Calculated properties

## Y6Si2PTe3 (C2/m), neutral vacancy on the Te sublattice (site 1 of 2), relative to the pure elements, supercell of 36 atoms
HSE06 hybrid DFT results
remark: doubtful: it includes the strain energy of another functional's geometry
E_f: 4.19 eV

## NbAlCN (11-20) (P3m1), 9.7 Å slab
DFT-LDA results
workfunction: 3.83 eV

## W2NbTa3Hf2Si4 (Pm)
DFT (PBEsol) results
ΔEf: -0.54 eV atom⁻¹

## orthorhombic perovskite GaLaO3, Ti dopant on a La site, 1/8 substitution
r2SCAN meta-GGA results
lattice parameter a: 5.487 Å
b lattice parameter: 7.750 Å
c-axis lattice parameter: 5.487 Å
average distance from the dopant site to its 8 nearest neighbors: 2.392 Å
ΔV_atom/V_atom: -1.330 %

## Sc3PdGa2, (101) film, about 9 Å thick ({310} on the underlying cubic axes), with Pb for the outermost Ga
vdW-DF-cx results
workfunction: 3.13 eV

## Ir2Ni (Pnma)
HSE06 hybrid DFT results
calculated bandgap energy: 0.00 eV

## CaMg2Rh (Pnma), (010) surface, 7.8 Å film
DFT (PBEsol) results
DOS within ~0.2 eV of EF: 0.496 states/eV per atom

## MoNb2ZrS8 (Imm2), neutral vacancy on the S sublattice (site 4 of 4), relative to the pure elements, supercell of 24 atoms
PET-OMat-S (machine-learned potential) results
remark: doubtful: it includes the strain energy of another functional's geometry
E_f: 2.06 eV